Computed values

Crystal  Case  Method  Remark  Result
gas-phase protonolysis CrO2Cl2 + (CH3)2NNH2 → CrO2(CH3N(CH3)NH)Cl + HCl  -  transition-state theory with Eckart tunneling on ωB97M-V//ωB97X-D3(BJ)  this method missed its lab check on rates; part of the path wasn't followed, so the barrier may be higher  common logarithm of the limiting high-pressure reaction probability per collision at 100 °C -10.1; common logarithm of the limiting high-pressure reaction probability per collision at 200 °C -9.4; common logarithm of the limiting high-pressure reaction probability per collision at 300 °C -8.8; common logarithm of the limiting high-pressure reaction probability per collision at 400 °C -8.5
gas-phase abstraction pathway from Al(C2H5)3 + CF3 to Al(C2H4)(C2H5)2 + CHF3  -  transition-state theory with Eckart tunneling on ωB97M-V//ωB97X-D3(BJ)  -  common logarithm of the limiting high-pressure reaction probability per collision at 100 °C -6.6; common logarithm of the limiting high-pressure reaction probability per collision at 200 °C -6.4; common logarithm of the limiting high-pressure reaction probability per collision at 300 °C -6.2; common logarithm of the limiting high-pressure reaction probability per collision at 400 °C -6.0
metathesis reaction HfHF3 + SiH4 → HfH2F2 + SiH3F in the gas phase  -  transition-state theory with Eckart tunneling on ωB97M-V//ωB97X-D3(BJ)  not checked against measurements  common logarithm of the limiting high-pressure reaction probability per collision at 100 °C -17.9; common logarithm of the limiting high-pressure reaction probability per collision at 200 °C -15.0; common logarithm of the limiting high-pressure reaction probability per collision at 300 °C -13.1; common logarithm of the limiting high-pressure reaction probability per collision at 400 °C -11.7
the gas-phase oxidative addition WCp2 + PH3 → WH(PH2)Cp2  -  transition-state theory with Eckart tunneling on ωB97M-V//ωB97X-D3(BJ)  this method missed its lab check on rates; needs a change of spin, so may be far slower; may be far slower at low pressure; a path in another spin may be far faster; strong spin-orbit coupling is left out  log_10 Pr (reaction probability per collision, triplet path, HPL, 100 °C) -19.4; log_10 Pr (reaction probability per collision, triplet path, HPL, 200 °C) -16.1; log_10 Pr (reaction probability per collision, triplet path, HPL, 300 °C) -13.8; log_10 Pr (reaction probability per collision, triplet path, HPL, 400 °C) -12.3
metathesis reaction MoO(CH3)2Cl2 + Al(CH3)3 → MoO(CH3)3Cl + Al(CH3)2Cl in the gas phase  -  transition-state theory with Eckart tunneling on ωB97M-V//ωB97X-D3(BJ) (ωB97X-V for some structures)  not checked against measurements; overstated, as the saddle lies below the reactants  common logarithm of the limiting high-pressure reaction probability per collision at 100 °C -3.6; common logarithm of the limiting high-pressure reaction probability per collision at 200 °C -4.2; common logarithm of the limiting high-pressure reaction probability per collision at 300 °C -4.6; common logarithm of the limiting high-pressure reaction probability per collision at 400 °C -4.9
metathesis reaction GeH3Cl + SiH4 → GeH4 + SiH3Cl in the gas phase  -  transition-state theory with Eckart tunneling on ωB97M-V//ωB97X-D3(BJ)  not checked against measurements  common logarithm of the limiting high-pressure reaction probability per collision at 100 °C -28.8; common logarithm of the limiting high-pressure reaction probability per collision at 200 °C -23.3; common logarithm of the limiting high-pressure reaction probability per collision at 300 °C -19.7; common logarithm of the limiting high-pressure reaction probability per collision at 400 °C -17.1
gas-phase oxidative addition Ru(Me-amd)2(CO) + SiH2Cl2 → Ru(Me-amd)2(SiH2Cl)Cl(CO)  Me-amd: N,N'-dimethylacetamidinate  transition-state theory with Eckart tunneling on ωB97M-V//ωB97X-D3(BJ)  this method missed its lab check on rates; overstated, as the saddle lies below the reactants; may be far slower at low pressure; the pair may be trapped as a complex  common logarithm of the limiting high-pressure reaction probability per collision at 100 °C -6.3; common logarithm of the limiting high-pressure reaction probability per collision at 200 °C -6.4; common logarithm of the limiting high-pressure reaction probability per collision at 300 °C -6.5; common logarithm of the limiting high-pressure reaction probability per collision at 400 °C -6.5
gas-phase proton-transfer reaction SiH2I2 + (CH3)2NNH2 → SiHI2NHN(CH3)2 + H2  -  transition-state theory with Eckart tunneling on ωB97M-V//ωB97X-D3(BJ)  this method missed its lab check on rates  common logarithm of the limiting high-pressure reaction probability per collision at 100 °C -24.6; common logarithm of the limiting high-pressure reaction probability per collision at 200 °C -21.0; common logarithm of the limiting high-pressure reaction probability per collision at 300 °C -18.5; common logarithm of the limiting high-pressure reaction probability per collision at 400 °C -16.7
gas-phase ligand exchange Cu(dmap)2 + SiH2Cl2 → CuH(dmap) + SiHCl2OCH(CH2N(CH3)2)(CH3)  dmap: 1-dimethylamino-2-propoxide  transition-state theory with Eckart tunneling on ωB97M-V//ωB97X-D3(BJ)  not checked against measurements; overstated, as the saddle lies below the reactants  common logarithm of the limiting high-pressure reaction probability per collision at 100 °C -2.5; common logarithm of the limiting high-pressure reaction probability per collision at 200 °C -3.5; common logarithm of the limiting high-pressure reaction probability per collision at 300 °C -4.2; common logarithm of the limiting high-pressure reaction probability per collision at 400 °C -4.6
gas-phase reaction of Ir(acac)(cod) with SiH2Cl2 to give Ir(SiH2Cl)(acac)(cod)Cl  acac: acetylacetonate, cod: 1,5-cyclooctadiene  transition-state theory with Eckart tunneling on ωB97M-V//ωB97X-D3(BJ)  this method missed its lab check on rates; may be far slower at low pressure  common logarithm of the limiting high-pressure reaction probability per collision at 100 °C -11.9; common logarithm of the limiting high-pressure reaction probability per collision at 200 °C -10.8; common logarithm of the limiting high-pressure reaction probability per collision at 300 °C -10.1; common logarithm of the limiting high-pressure reaction probability per collision at 400 °C -9.5
the gas-phase ligand exchange WF6 + GeH4 → WHF5 + GeH3F  -  transition-state theory with Eckart tunneling on ωB97M-V//ωB97X-D3(BJ)  not checked against measurements  common logarithm of the limiting high-pressure reaction probability per collision at 100 °C -23.0; common logarithm of the limiting high-pressure reaction probability per collision at 200 °C -18.8; common logarithm of the limiting high-pressure reaction probability per collision at 300 °C -16.1; common logarithm of the limiting high-pressure reaction probability per collision at 400 °C -14.2
vapor-phase protonolysis of Al(CH3CH(CH3)O)(CH3)2 with HBr, yielding Al(CH3CH(CH3)O)(CH3)Br + CH4  -  transition-state theory with Eckart tunneling on ωB97M-V//ωB97X-D3(BJ)  this method missed its lab check on rates  common logarithm of the limiting high-pressure reaction probability per collision at 100 °C -6.1; common logarithm of the limiting high-pressure reaction probability per collision at 200 °C -5.8; common logarithm of the limiting high-pressure reaction probability per collision at 300 °C -5.5; common logarithm of the limiting high-pressure reaction probability per collision at 400 °C -5.3
gas-phase abstraction pathway from HfI4 + SiCl3 to HfI3 + SiCl3I  -  transition-state theory with Eckart tunneling on ωB97M-V//ωB97X-D3(BJ)  not checked against measurements; part of the path wasn't followed, so the barrier may be higher; strong spin-orbit coupling is left out  common logarithm of the limiting high-pressure reaction probability per collision at 100 °C -8.1; common logarithm of the limiting high-pressure reaction probability per collision at 200 °C -7.4; common logarithm of the limiting high-pressure reaction probability per collision at 300 °C -7.0; common logarithm of the limiting high-pressure reaction probability per collision at 400 °C -6.7
gas-phase proton-transfer reaction SiF4 + (CH3)3CNH2 → SiF3NHC(CH3)3 + HF  -  transition-state theory with Eckart tunneling on ωB97M-V//ωB97X-D3(BJ)  this method missed its lab check on rates  common logarithm of the limiting high-pressure reaction probability per collision at 100 °C -17.5; common logarithm of the limiting high-pressure reaction probability per collision at 200 °C -14.9; common logarithm of the limiting high-pressure reaction probability per collision at 300 °C -13.2; common logarithm of the limiting high-pressure reaction probability per collision at 400 °C -12.0
gas-phase proton-transfer reaction IrF6 + CH3CH2OH → Ir(CH3CH2O)F5 + HF  -  transition-state theory with Eckart tunneling on ωB97M-V//ωB97X-D3(BJ)  this method missed its lab check on rates; strong spin-orbit coupling is left out  common logarithm of the limiting high-pressure reaction probability per collision at 100 °C -13.0; common logarithm of the limiting high-pressure reaction probability per collision at 200 °C -11.0; common logarithm of the limiting high-pressure reaction probability per collision at 300 °C -9.6; common logarithm of the limiting high-pressure reaction probability per collision at 400 °C -8.6
metathesis reaction SiHCl3 + SiF4 → SiHCl2F + SiClF3 in the gas phase  -  transition-state theory with Eckart tunneling on ωB97M-V//ωB97X-D3(BJ)  not checked against measurements  common logarithm of the limiting high-pressure reaction probability per collision at 100 °C -27.1; common logarithm of the limiting high-pressure reaction probability per collision at 200 °C -22.4; common logarithm of the limiting high-pressure reaction probability per collision at 300 °C -19.3; common logarithm of the limiting high-pressure reaction probability per collision at 400 °C -17.2